Calculated properties

Crystal	Symmetry	Case	Functional	Remark	Result
hexagonal WC	P6̄m2	vacancy-mediated hafnium diffusion, substituting for W, as a complex with a vacant W site	optB86b-vdW on r2SCAN geometries	the same calculation in r2SCAN missed its lab check; may not be converged with the cell's size	diffusion activation energy at constant vacancy concentration 3.36 eV
initially clean (010) facet of α-phase MoO₃ with HF adsorbed to a surface density of 10.8 × 10¹⁴ molecules/cm²	-	1.29 nm² surface cell	r2SCAN+rVV10	a rebuilt layer, which a real surface needn't reach; the slab may be too thin	vacuum level shift relative to the unmodified surface, referenced to the electrostatic potential deep in the slab -0.68 eV
solid Pt(C8H5F3NO)2 (C8H5F3NO has SMILES [O-]C(=Cc1ccccn1)C(F)(F)F)	-	molecular crystal, sp. gr. P1̄, Z(primitive) = 2	rev-vdW-DF2	this method missed its lab check on differences between like compounds; melting and decomposition are ignored; this method overstates metal-organics' vapor pressures, on average over tenfold; this functional's sublimation energies depend on the pseudopotentials	log10(p_vap/Pa) at 25 °C -7.0; log10(p_vap/Pa) at 150 °C 0.3; log10(p_vap/Pa) at 200 °C 2.1; log10(p_vap/Pa) at 250 °C 3.6; sublimation point at 1 Torr 474 K
gallium interstitial in amorphous Ta₂O₅	-	net charge +1, Fermi energy at midgap, cell average over ground-state sites	DD-PBE0 on r2SCAN geometries	not checked against measurements; a learned potential made the glass	insertion energy relative to an isolated Ga atom -3.23 eV
cleavage of the Si–Si bond in the Si cluster model Si(OH)₃-SiH₂F by aqueous HF₂⁻	-	1 M etchant, 3 more waters treated explicitly, associative channel	B3LYP-D4/C-PCM	this method missed its lab check	rise in G at 25 °C evaluated between the same two points as the ωB97M-V barrier 73.3 kJ/mol
tetragonal (P4mm) PbZr₀.₅Ti₀.₅O₃(001) sandwiched between short-circuited Ag(001) electrodes	-	16 cation planes thick, ending in (Zr,Ti)O2 below and PbO above, ordered alloy, fcc Ag strained to fit the film, single domain, polarized toward the top interface	TASK on r2SCAN+rVV10 geometries	not checked against measurements; sensitive to the k-mesh	out-of-plane electric field E_film (negative if opposed to the polarization P) -2.8 MV/cm
TiO₂(101) (anatase, clean surface)	-	surface O atom (bonded to 3 Ti, and to Zr of the adsorbate; 0.8 Å below the adsorbate-free surface's top heavy atom) beside intact adsorbed ZrCl4, 0.86 nm⁻² coverage	PBEsol ΔSCF on r2SCAN+rVV10 geometries	its lab check passed, but had no case like this	EB(O 1s) (adsorbate-free surface E_vac = 0, calibrated to one experimental line) 535.78 eV; O 1s binding energy shift relative to the substrate peak 0.11 eV
ZnSe	-	point defect Ge_Zn, lowest formation energy configuration for each q	DD-r2SCAN	not checked against measurements	charge-state +2 relaxation volume, Fermi level pinned to the valence band edge 11.5 Å^3; defect relaxation volume in charge state +2 at EF = E_CBM 33.9 Å^3; dE_f/dε_∥ ((001) biaxial strain, tension positive, charge state +2, EF = E_VBM) -40 meV/%; strain coefficient of the formation energy for uniaxial stress along [110], tension positive, charge state q = +2, EF = VBM -20 meV/%
gaseous MnI3	-	name: manganese triiodide	G0W0@ωB97X-D3(BJ)//ωB97X-D3(BJ)	not checked against measurements; spin-contaminated	vertical ionization energy from occupied level 1 (counted from the HOMO, degenerate levels as one) 9.2 eV; vertical ionization energy from occupied level 2 (counted from the HOMO, degenerate levels as one) 9.4 eV; vertical ionization energy from occupied level 3 (counted from the HOMO, degenerate levels as one) 9.5 eV; vertical ionization energy from occupied level 4 (counted from the HOMO, degenerate levels as one) 9.7 eV; vertical ionization energy from occupied level 5 (counted from the HOMO, degenerate levels as one) 9.9 eV; vertical ionization energy from occupied level 6 (counted from the HOMO, degenerate levels as one) 10.1 eV
breaking of the Si–O bond (Si(OH)₂-O in ring Si(OH)₂O(SiH₂O)₃, cluster model of SiO₂) by the H₂PO₄⁻ anion in aqueous solution	-	1 M etchant, 3 more waters treated explicitly, associative channel	r2SCAN-D4/SMD//B3LYP-D4	this method missed its lab check	overall free-energy barrier ΔG‡ (25 °C, largest climb from the reactants or any earlier minimum) 64.9 kJ/mol; decadic logarithm of the Eyring–Polanyi rate per bond in s⁻¹ at 25 °C with etchant at 1 mol dm⁻³ 1.4
substitutional Cu on Si sites at the WSi₂(110)/TaN(0001) interface (tetragonal WSi₂, Ta-terminated WC-type TaN)	-	A = 0.71 nm² per solute, coincidence lattice of 4:9 surface meshes, azimuthal rotation 0.2°, TaN strained by 3.1% and 2.3%	GGA-PBEsol	the same calculation in r2SCAN missed its lab check; an idealized interface, with no sites tried inside the TaN; the conductor would break within itself first	Rice-Wang change in cleavage work per impurity atom (negative when embrittling), impurity left on the WSi₂ side of the cleaved interface 0.20 eV
amorphous InZnO_x (In/Zn = 2/1)	-	13 non-hydroxyl O atoms (those within 4 Å of the defect) at interstitial H (charge +1; as a hydroxyl; nearest metals Zn at 2.4 Å, In at 2.6 Å, In at 2.8 Å, In at 2.9 Å and In at 3.0 Å)	r²SCAN	not checked against measurements; a learned potential made the glass; the structure isn't a minimum in HSE06; without the cell's charged background, about 0.2 eV higher per unit of positive charge	initial-state contribution to the mean oxygen 1s binding-energy shift from the same atoms in the absence of the defect 0.07 eV
wurtzite-phase Al₀.₇₅Sc₀.₂₅N in which 2.08% of the anions are replaced by carbon and 2.08% by oxygen	-	stress-free, one Al₃₆Sc₁₂CN₄₆O SQS, most favourable unconstrained ferroelectric reversal path identified in a cell of 48 f.u.	DFT-LDA	not checked against measurements	barrier height for polarization switching 66.5 meV per formula unit
GaN	-	P_N–P_N complex, charge +1, spin 1/2, about Cs symmetry, nucleus: Ga with 3 N at 1.92 to 1.93 Å and 1 P at 2.23 Å, 2.23 Å from the atom with the most spin, mean of 2 alike	DD-PBE0 on HSE06 geometries	this charge is never the stable one	⁶⁹Ga quadrupolar coupling constant CQ 10.0 MHz; integrated spin magnetization in the atom's Voronoi volume 0.001 electrons
aqueous reaction of the HF₂⁻ anion with Zn(OH)(H₂O)₂-OGa(OH)₂(H₂O) (a model cluster for oxides of In, Ga, Zn or Sn, including IGZO and ITO) that breaks the Zn-O bond	-	extra explicit waters: 3, etchant: 1 M, path: new group binds to the metal first	ωB97M-V/C-PCM//B3LYP-D4	this method missed its lab check; includes the metal's uptake of water; the metal may hold too few waters; forms with a further bridge, which can be much lower, were left out	relative Gibbs energy of the pre-reactive complex (25 °C, separated reactants as zero) -36.2 kJ/mol; ΔG_TS1 relative to the sum of the isolated reactants (Zn–F bond making, T = 25 °C) -12.8 kJ/mol; ΔG of the first intermediate (bond unbroken, new non-aqua ligand on the metal) vs. separated reactants at 25 °C -34.3 kJ/mol; Gibbs free energy change ΔG on going from the separated reactants to the second TS (Zn–F bond formation) at 25 °C -20.3 kJ/mol; ΔG of the second intermediate vs. separated reactants (bond intact, new ligand other than H2O on the metal, 25 °C) -42.4 kJ/mol
HfO₂/SiO₂ bilayer on (001) silicon	-	Si atom (bonded to 4 Si at 2.34 to 2.38 Å; 2.7 Å from the defect's centre; 1.8 Å into the Si from the Si/SiO2 interface at the channel's upper face) at interstitial H (charge -1; 0.9 Å into the Si from the Si/SiO2 interface at the channel's upper face) in a stack	r2SCAN ΔSCF on HSE06 geometries	atoms' shifts narrowly missed their lab check; one small model of the interface; the frozen core made Si's shifts 12% too large in test molecules	Si 2p core-level shift (CLS) referenced to the same atom in the defect-free cell -0.78 eV
R3m InGaZnO₄ with 25% of the Ga atoms replaced by Sb (3.1×10²¹ cm⁻³)	-	crystalline, Ga and Zn in distinct layers, ordered neutral dopants, lattice constants fixed at pristine r2SCAN values, dopant site symmetry m, SOC neglected	TASK on r2SCAN geometries	not checked against measurements	calculated mean energy of the in-gap dopant band (VBM = 0) 0.11 eV; calculated E_bottom(in-gap impurity band) − EV 0.02 eV; calculated E_max(in-gap impurity band) − Ev 0.18 eV; in-gap impurity band filling 100 %; projection of the in-gap impurity band onto the Sb atom 23 %; total projected weight of the in-gap impurity states on Sb's neighbors 44 %
F_O in amorphous In-Ga-Zn-O (In:Ga:Zn = 3:2:1)	-	at an O site with original In–O bond lengths of 2.08, 2.13 and 2.27 Å	DD-PBE0	a learned potential made the glass; not checked against measurements; one site in one model	Fermi level, counted upwards from the conduction band minimum, at which the ion takes two electrons and parts into a neutral O vacancy and a distant ion (charge +1) 0.28 eV
clean Cu₂O(111) surface	-	Ga atom (in C2H6Ga; bonded to 2 C, and to 2 O of the surface) of reacted GaMe3 (split into C2H6Ga (on O) and CH3O (with O from the slab, with no bond to the surface)), 0.81 nm⁻² coverage	r2SCAN ΔSCF on r2SCAN+rVV10 geometries	its lab check passed, but had no case like this; another termination may be more stable; the surface is metastable, as it has a lower form; includes a rearrangement of the slab; its calibration, in a metal, may not carry over; other products may be lower	EB(Ga 2p3/2) (adsorbate-free surface E_vac = 0, calibrated to one experimental line) 1121.98 eV
a single Ag adatom on Rh(111) under 1.5% of biaxial compression	-	-	GGA-PBEsol	the same calculation in r2SCAN+rVV10 missed its lab check on metal adatoms	energy of adsorption from the free atom (negative for stable adsorption) -2.761 eV
bare a-HfO₂ surface	-	C atom (in C2H5S; bonded to 3 H and C) of reacted EtSH (split into C2H5S (on Hf) and H (on O)), 0.84 nm⁻² coverage	r2SCAN ΔSCF on r2SCAN+rVV10 geometries	not checked against measurements; one small patch, and a learned potential made the glass; other products may be lower	C 1s binding energy shift relative to C bonded to 3 H and C in gas-phase ethanethiol -1.17 eV; initial-state part of the C 1s shift (relative to C bonded to 3 H and C in gaseous EtSH) -0.12 eV; final-state (screening) part of the C 1s shift (relative to C bonded to 3 H and C in gaseous EtSH) -1.05 eV
hydrogen-terminated germanium (110) with one Ge-H bond per top-layer atom	-	etch step (*Ge)(*GeH)2Ge(OCH3) + HCl(g) → (*Ge)(*GeH)GeCl(OCH3) + *GeH2 (HCl breaking the Ge-Ge chain bond), 1.36 nm² surface cell	HSE06-D3(BJ)//r2SCAN+rVV10	r2SCAN+rVV10 missed its lab check on barriers	activation energy Ea with respect to the adsorbed reactant state 1.97 eV; ETS (relative to separated reactants) 1.61 eV; Ea (reverse) 1.08 eV
h-BN	-	point defect v_N, total magnetic moment 1 μB for q = 0 and 0 μB for q = -1	DD-r2SCAN	such values missed their lab check	Eem^vert (e⁻ capture, initial q = 0) 0.94 eV; vertical photoionization energy for electron emission from charge state -1 2.53 eV; vertical emission energy for recombination of a valence band hole with the defect in charge state -1 4.21 eV; vertical photoionization energy for hole emission from charge state 0 5.79 eV
second transition state in the aqueous cleavage of the Sn-O bond of Sn(OH)3-OGa(OH)2(H2O) (a cluster model of an oxide of In, Ga, Zn or Sn, such as IGZO or ITO) by H2O2 (keeping its O-O bond)	-	3 further explicit waters, etchant at 1 mol/L, a path on which the metal first binds the new group; at this point: H transfer	ωB97M-V/SMD//B3LYP-D4	-	Sn-O Wiberg bond order (bond to the leaving group) 0.36; intrinsic atomic orbital (IAO) charge on the Sn center 1.93 e; IAO charge q(O) of the leaving atom -0.84 e